1. ordered Sn0.5Ge0.5S2, atomically thin sheet, in-plane uniaxial ε = -2%, ⊥ shortest lattice translation: MS2 electron affinity 5.56 eV
2. SnO [Pmn21]: SevenNet-0 (machine-learned potential) (remark: doubtful: it includes the strain energy of another functional's geometry) energy of formation -1.24 eV per atom [measured: SnO (romarchite, P4/nmm): formation enthalpy -285.8 kJ/mol]
3. MgCdZnO3 [P-3m1], biaxially strained by -1% in the (11-20) plane: SevenNet-l3i5 (machine-learned potential) volume 11.0 Å³ per atom
4. TiVP2S6, sheet, +0.8% biaxial strain in its plane: LDA work function 4.50 eV
5. Ag2TaNbO6 [R3]: HSE06@PBE calculated smallest direct gap 3.993 eV
6. LiZnP [F-43m], +2.25% uniaxial strain along [110], other dimensions held: GW (G₀W₀@PBE) calculated band gap 1.71 eV [measured: unstrained LiZnP (half-Heusler, F-43m): band gap 2.04 eV]
7. rock salt titanium carbide [Fm-3m]: LDA bulk modulus 285 GPa [measured: bulk modulus 242 GPa (cubic, polycrystal, 293 K)]
8. TaSiCSn [Pmm2]: PBE energy of formation 0.54 eV per atom